First-principles data

* V_Si near the SiO2/Si0.75Ge0.25(110) interface (Si0.75Ge0.25 pseudomorphic to Si), 0.8 angstroms inside the Si0.75Ge0.25 from interface 1, at a site with 1 O and 3 Si bonds: HSE06 hybrid DFT (remark: one site in one model; one charge is only metastable; includes a wider rearrangement of the stack; not converged with the cell's size; this method missed its lab check) trap energy ET − Ev in Si0.75Ge0.25 band-edge reference, vertical transition +2 → +1 -0.17 eV, reorganisation energy released in charge state +1 after vertical charge transition from +2 0.19 eV, mass-weighted structural difference between the equilibrium geometries in charge states +2 and +1 2.4 amu^½ Å